Simulation summary

r2SCAN ΔSCF on r2SCAN+rVV10 geometries predicts that a C atom (in C3H7O2V; bonded to 3 H and C; one of 2 alike) of the adsorbed product of the step O-H* + O-VO(OiPr)2* → (O)2VO(OiPr)* + iPrOH (earlier: VO(OiPr)3 binds at O-H and loses OiPr as iPrOH) on a-SiO₂ with OH coverage of 4.1 nm⁻² (coverage 0.69 per nm²) (remark: its lab check passed, but had no case like this; one small patch, and a learned potential made the glass; the surface is metastable, as it has a lower form; the product may have lower forms) has a core-level C 1s binding energy (from the vacuum level of the adsorbate-free surface, calibrated to one measured line) of 290.45 eV.

optB88-vdW//rev-vdW-DF2 predicts that the reaction Co(EtCp)2* + O* → Co(EtCp)* + cyclo[C(CH2CH3)(O)CHCHCHCH]* on Co(0001) (remark: the same calculation in rev-vdW-DF2 missed its lab check; the program warned about an electronic state; the path may rise further; only an estimate, as no saddle converged) has an activation barrier from the separately adsorbed reactants of 1.89 eV.

B3LYP-D4/C-PCM predicts that hydrolytic cleavage of the silicon–oxygen bond of the SiO₂ model compound Si(OSiH₃)₂Cl-OSiH₃ facilitated by aqueous H₃PO₄ (3 further explicit waters, etchant at 1 mol/L, associative path) (remark: this method missed its lab check; a structure keeps a stray imaginary mode) has a Gibbs energy rise at 25 °C (between the two points that set ωB97M-V's barrier) of 74.3 kJ/mol.

r2SCAN on HSE06 geometries predicts that Ca on Y's site next to N on O's site in cubic Y2O3 (Ia-3) (charge +2, spin 1, on the Y site with 6 O at a mean 2.28 Å, about C1 symmetry, nucleus: Ca with 5 O at 2.22 to 2.39 Å and 1 N at 2.45 Å, part of the defect, 2.45 Å from the atom with the most spin) has a quadrupole coupling eQVzz/h of ⁴³Ca of -6.01 MHz and a net spin on the atom (in its Voronoi cell) of 0.022 electrons.